{"compound": "OH-terminated α-cristobalite SiO₂(101) bearing 4.9 single Si–OH groups per square nanometer", "system": "Si atom (in C4H12NO3Si; bonded to H, O and N, and to O of the surface) of the adsorbed product of the step O-SiH2(NEt2)* + O3 → O-SiH(NEt2)(OOOH)* (earlier: SiH2(NEt2)2 binds at O-H and loses NEt2 as HNEt2), coverage 0.61 per nm²", "method": "HSE06 ΔSCF on r²SCAN+rVV10 geometries", "remark": "not checked against measurements; the product may have lower forms", "core-electron binding-energy shift, Si 2p3/2, relative to Si bonded to 2 H and 2 N in SiH2(NEt2)2 gas [eV]": 1.81}